| Crystal | Symmetry | System | Functional | Cell volume per atom [A^3/atom] |
|---|---|---|---|---|
| BaSb$_{2}$Al$_{2}$O$_{7}$ | R32, #155 | +1.2% strain applied along the [11$\bar{2}$0] axis | PET-OMat-S (machine-learned potential) | 18 |
| CuNiMn | I4mm, #107 | - | hybrid DFT (HSE06) | 13 |